DFT results

rev-vdW-DF2 gives the Ir(100) surface reaction Cp + O → cyclo[CCHCHCHCH] + OH (all species adsorbed) a C-H bond length in the transition state (breaking bond) of 1.71 Å, a transition-state H–O distance for the bond being formed of 1.05 Å, an abs(ν$_{imag}$) at the TS, rigid slab of 101 1/cm, a Bader charge on the adsorbate in the transition state (net) of -0.80 e and a ZPVE correction to the forward barrier height of -0.08 eV.
rev-vdW-DF2 gives *CH$_3$N(CH$_3$)CH$_2$CH$_2$NCH$_3$ → *CH$_3$N(CH$_3$)CH$_2$CH$_2$NCH$_2$ + *H on NiAl(100) (Al-terminated) (remark: the barrier may be too low, as DFT didn't follow the whole path) a C-H bond length in the transition state (breaking bond) of 1.91 Å, an abs(ν$_{imag}$) at the TS, rigid slab of 286 1/cm, a Bader charge on the adsorbate in the transition state (net) of -1.16 e and a ZPVE correction to the forward barrier height of -0.17 eV.
rev-vdW-DF2 gives the reaction Rh(acac)(CO)2* + O* → Rh(CH3C(O)CHC(CH2)O)(CO)2* + OH* on Rh(100) (acac: acetylacetonate) a C-H bond length in the transition state (breaking bond) of 1.36 Å, a transition-state H–O distance for the bond being formed of 1.36 Å, an abs(ν$_{imag}$) at the TS, rigid slab of 1483 1/cm, a Bader charge on the adsorbate in the transition state (net) of -1.41 e and a ZPVE correction to the forward barrier height of -0.13 eV.
rev-vdW-DF2 gives the reaction Co(acac)2* → Co(CH3C(O)CHC(CH2)O)(acac)* + H* on Co/Si-terminated CoSi(100) precovered with 10.2 H per nm² (1.56 nm² cell, acac: acetylacetonate) a C-H bond length in the transition state (breaking bond) of 1.78 Å, an abs(ν$_{imag}$) at the TS, rigid slab of 455 1/cm, a Bader charge on the adsorbate in the transition state (net) of -0.52 e and a ZPVE correction to the forward barrier height of -0.17 eV.
rev-vdW-DF2 gives the reaction CH3OH* → CH2OH* + H* on Ru(10-15) precovered with 5.9 C2H5 per nm² (1.35 nm² cell) (remark: the layer has a lower arrangement that the search missed; the barrier may be too high, as the path starts above the reactants' lowest state; the layer rearranges into a higher form than its reference, and a lower one may exist; the search may have missed a lower arrangement of the layer) a C-H bond length in the transition state (breaking bond) of 1.44 Å, an abs(ν$_{imag}$) at the TS, rigid slab of 837 1/cm, a Bader charge on the adsorbate in the transition state (net) of -0.17 e and a ZPVE correction to the forward barrier height of -0.18 eV.
rev-vdW-DF2 predicts that the reaction CH2NH2* → CHNH2* + H* on Pt(111) has a C-H bond length in the transition state (breaking bond) of 1.49 Å, an abs(ν$_{imag}$) at the TS, rigid slab of 791 1/cm, a Bader charge on the adsorbate in the transition state (net) of 0.14 e and a ZPVE correction to the forward barrier height of -0.15 eV.
rev-vdW-DF2 gives the reaction Cu(dmap)2* → Cu(CH3N(CH3)CH2C(CH3)O)(dmap)* + H* on Al/Cu-terminated η2-CuAl(001) (axes b < c < a) (dmap: 1-dimethylamino-2-propoxide) (remark: it probably has a faster way to split) a C-H bond length in the transition state (breaking bond) of 2.09 Å, an abs(ν$_{imag}$) at the TS, rigid slab of 373 1/cm, a Bader charge on the adsorbate in the transition state (net) of -1.76 e and a ZPVE correction to the forward barrier height of -0.26 eV.
rev-vdW-DF2 gives *CH$_3$ → *CH$_2$ + *H on Ni$_2$Al$_3$(10$\bar{1}$1) (Al-terminated) a C-H bond length in the transition state (breaking bond) of 1.63 Å, an abs(ν$_{imag}$) at the TS, rigid slab of 1325 1/cm, a Bader charge on the adsorbate in the transition state (net) of -1.44 e and a ZPVE correction to the forward barrier height of -0.17 eV.
rev-vdW-DF2 predicts that the H-abstraction step Mo((CH$_3$)$_3$CN)2(N(CH$_3$)$_2$)2* → Mo(CH$_3$C(CH$_2$)(CH$_3$)N)((CH$_3$)$_3$CN)(N(CH$_3$)$_2$)2* + H* on Mo(110) with a CO precoverage of 9.1 per nm² (A = 1.75 nm²) (remark: the barrier may be far too high, as the path may not begin at the reactant's lowest pose) has a C-H bond length in the transition state (breaking bond) of 1.61 Å, an abs(ν$_{imag}$) at the TS, rigid slab of 974 1/cm, a Bader charge on the adsorbate in the transition state (net) of 0.17 e and a ZPVE correction to the forward barrier height of -0.20 eV.
rev-vdW-DF2 predicts that the dissociation of adsorbed CHOH into adsorbed COH and H on the Hf/N-terminated HfN(100) surface has a C-H bond length in the transition state (breaking bond) of 1.77 Å, an abs(ν$_{imag}$) at the TS, rigid slab of 763 1/cm, a Bader charge on the adsorbate in the transition state (net) of -0.61 e and a ZPVE correction to the forward barrier height of -0.11 eV.
rev-vdW-DF2 predicts that the reaction Zr(C2H5)CpCl2* → Zr(C2H4)CpCl2* + H* on Al-terminated D023-ZrAl3(110) (remark: the barrier may be too low, as DFT didn't follow the whole path; the barrier may be far too high, as the path may not begin at the reactant's lowest pose) has a C-H bond length in the transition state (breaking bond) of 2.21 Å, an abs(ν$_{imag}$) at the TS, rigid slab of 363 1/cm, a Bader charge on the adsorbate in the transition state (net) of -1.18 e and a ZPVE correction to the forward barrier height of -0.15 eV.